Simulation summary

## garnet-type Na₃Ga₃Te₂O₁₂
PBEsol results
volume: 11.9 Å3/atom

## Cs2MnSe2 [Ibam]
r2SCAN+rVV10 results
ρ: 3.68 g/cm3
energy above the convex hull of competing phases: 56 meV per atom
E_coh: 3.34 eV atom⁻¹

## MnGe₂O₆ [P4₂/mnm, #136]
r2SCAN results
net spin moment: 0.00 Bohr magnetons per atom

## SrFe7Sc15InS32 [Cm]
HSE06 results
formation energy: -1.75 eV atom⁻¹

## Zn₂PdRe₂TeO₁₄ [P-31c, #163]
r2SCAN+rVV10 results
formation energy: -1.43 eV atom⁻¹

## LaOSe [Cmce, #64]
QSGW results
smallest direct gap from quasiparticle self-consistent GW: 3.01 eV

## LiZnGa₃As₄ [P-42m, #111]
r2SCAN results
compression modulus: 68 GPa

## Ti3ON3 [I-43m], (100) surface
r2SCAN results
r2SCAN E_ads(CO₂, molecular): -1.14 eV

## Ca₂Ni₉B [P6/mmm, #191]
r2SCAN results
resistivity–mean free path product: 18.0 10⁻¹⁶ Ω m²
ρλ along the best axis: 16.1 10⁻¹⁶ Ω m²
ρλ along the worst axis: 23.6 10⁻¹⁶ Ω m²
net transport spin polarization along the majority-spin direction: 24 %

## Ti₁₆Ge₈O₄₇Se [P1, #1]
HSE06 results
computed VBM–CBM gap: 4.29 eV

## α-Al₂S₃ [P6₁, #169], spin-restricted
HSE06 results
formation energy: -1.20 eV atom⁻¹
measured: Al2S3 (P61): formation enthalpy -172.9 kcal/mol (298 K, combustion microbomb calorimetry)

## Rb₇SrCe₃GdS₁₂ [P2, #3]
r2SCAN+rVV10 results
remark: the magnetic order is undecided
highest magnetic moment on any atom: 6.97 Bohr magnetons
saturation magnetisation μ_0M_s: 0.12 T
energy advantage of parallel spin alignment over the best alternative arrangement: 0.0 meV per magnetic atom